DFT results

[r²SCAN] tantalum trialuminide (space group I4/mmm, #139), D022 structure, shear on the (001) plane in the [110] direction, remaining stresses relaxed to zero: relative change in shear-plane spacing at 1.4% shear strain = 0.0 %, relative change in shear-plane spacing at 3.5% shear strain = 0.1 %, relative change in shear-plane spacing at 7% shear strain = 0.4 %, relative change in shear-plane spacing at 10.5% shear strain = 1.0 %, relative change in shear-plane spacing at 14% shear strain = 1.7 %, relative change in shear-plane spacing at 17.5% shear strain = 2.6 %
[rev-vdW-DF2] saddle point for F migration into the Mo(100) surface, fluorine coverage 1.3 nm⁻², connecting the most favorable sites at most 2.15 Å and 2.15–4.3 Å beneath the surface: lower frequency of the two F modes orthogonal to the reaction coordinate in a rigid host = 466 cm⁻¹, F vib. freq. (fixed host, higher of 2 modes ⊥ to path) = 627 cm⁻¹
[HSE06+D3(BJ)] an S vacancy with added H near the interface of h-BN on monolayer MoS2, 1.5 Å into the monolayer MoS2 from interface 1 (remark: one site in one model): total spin magnetisation in charge state -1 = 2 Bohr magnetons, shortest bond length of the H atom, to Mo, charge state -1 = 2.038 Å, IAO charge of the H atom, charge state -1 = -0.20 e, Hirshfeld spin population of the most spin-polarized atom, Mo, charge state -1 = 0.65 Bohr magnetons
[ωB97X-D3(BJ)] Zn(C2H5)(NH2) + NH3 → Zn(NH2)2 + C2H6 protolysis transition state in the gas phase, singlet-state reaction: magnitude of the imaginary wavenumber = 1612 cm⁻¹, Zn–H bond length (additional bond between the reactants) = 1.84 Å, bond order (Mayer) of the additional Zn···H bonding interaction between the reactants = 0.14, Hirshfeld partial charge summed over the first reactant's atoms = 0.05 e
[rev-vdW-DF2] Ag(111) (clean surface), ordered monolayer of the thiol C7H8S (R-SH → RS* + ½ H2, R = benzyl), 3.97 molecules/nm², 2 per cell (remark: this kind of calculation missed its lab check; without the metal adatoms that real thiolates bind; such tilts were far too large): mean tilt angle θ of the tails relative to the surface normal = 24.5 °
[PBEsol] single Ir adatom at a type-A step edge (square microfacet) of Al(111) (remark: the adatom is metastable, as it's lower once it enters or rearranges the surface): energy change on moving from the terrace to the foot of the step = -1.603 eV
[HSE06] SiO2 on Si0.75Ge0.25(001) with the in-plane lattice parameter of the Si0.75Ge0.25 fixed to that of Si, Si dangling bond (backed by two Si and one Ge, a centre of the Pb family) with added OH near the interface, in the Si0.75Ge0.25, 0.9 Å away from interface 1 (remark: one site in one model; shallow levels aren't counted; a lower structure may be missing; includes a wider rearrangement of the stack): defect charge q stable over the whole Si0.75Ge0.25 bandgap = 0.00 e
[RPBE//rev-vdW-DF2] decomposition step of surface-bound cyclic CH2CH2CH2CH2CH2CH2CH2CH2 to cyclic CH2CH2CH2CH2CH2CH2CH2CH plus adsorbed H on Ir(100) (remark: the reactant is unbound in this method, so this means little): activation energy (Ea) relative to the adsorbed reactant state = 0.41 eV
[r²SCAN] vanadium aluminium carbide (space group P6_3/mmc, #194), vacancy-assisted Li migration, on the Al sublattice, in a pair with one Al vacancy: m_Li, lowest-energy state = 0 Bohr magnetons, ΔV_rel (ground state) = 0.2 Å^3, minimum Li-V distance in the ground state = 2.74 Å, minimum Li-Al distance in the ground state = 2.82 Å
[HSE06-D3(BJ)//r²SCAN+rVV10] α-cristobalite SiO2(101) with 4.9 single silanols per nm², reaction O-SbCl2* + H2O → O-SbCl(OH)* + HCl (co-reactant's ligand exchange; following O-H* + SbCl3 → O-SbCl2* + HCl; the grafted Sb is bonded to one O of the surface), 1.63 nm² cell (remark: r2SCAN+rVV10 missed its lab check on barriers; a barrierless path may exist; the products lie above the transition state; the saddle covers only part of the step): activation energy from the adsorbed state = 0.79 eV, TS energy vs. separated reactants = 0.03 eV, overall reaction barrier, maximum energy rise from any state to a subsequent state, including product desorption = 1.27 eV
[PBEsol] Ta grain-boundary diffusion in the Σ = 11 (113)[1-10] symmetric tilt GB of FCC Rh (remark: the same calculation in r2SCAN missed its lab check): segregation energy, E_seg, with respect to the most stable bulk site in Rh (negative for attraction) = -0.05 eV
[r²SCAN+rVV10 with HSE06 band edges] ordered Mg0.75Cd0.25Te (space group P-43m, #215), C incorporated on the Mg sublattice, chemically ordered alloy, elemental reservoirs (Δμi = 0 for all species) (remark: not checked against measurements): defect formation enthalpy with the Fermi energy at midgap = 7.10 eV, energetically most favorable charge state, Fermi level halfway between VBM and CBM = 0.00 e